DFT results

Compound; Theory; Energy relative to the constituent binaries [meV/atom]
10 µm zinc-blende Al3GaN4 layer doped at 1×10¹⁶ cm⁻³; DFT-PBEsol; 19.3
0.65-micron-thick Ga4As3Sb with 1E15/cm³ doping; DFT-PBEsol; 25.4
2H-AlGaN2 drift region with a thickness of 20 µm and a doping level of 4 × 10¹⁵ cm⁻³; DFT-PBEsol; 7.9
0.6-micron GaAs layer with 3E16/cm³ doping; DFT-PBEsol; 0.0